First-principles data

Q: What does HSE06 on r2SCAN geometries give for a Zn atom (bonded to 4 O; 3.80 Å from the defect) at an O vacancy (charge 0; the missing O was bonded to 2 Ga and 1 Zn; nearest metals Ga at 1.3 Å, Zn at 1.9 Å, Ga at 2.7 Å, Zn at 2.8 Å and In at 3.4 Å) in amorphous In-Ga-Zn oxide (In:Ga:Zn = 2:1:2) (remark: such values missed their lab check; a learned potential made the glass; includes a lasting rearrangement of the glass)?
A: The C_Q(⁶⁷Zn) is 28.7 MHz.

Q: What does LAK on r2SCAN geometries give for a Zn atom (bonded to 4 O; to 5 O without the defect; 1.81 Å from the defect) at an O vacancy (charge 0; the missing O was bonded to 1 In, 1 Ga and 2 Zn; nearest metals Zn at 1.7 Å, In at 1.7 Å, Zn at 1.8 Å, Ga at 2.4 Å and Ga at 3.6 Å) in amorphous phase of In-Ga-Zn-O with 1:4:1 cation stoichiometry (remark: such values missed their lab check; a learned potential made the glass; the sign means little, as η is near 1)?
A: The C_Q(⁶⁷Zn) is -17.9 MHz.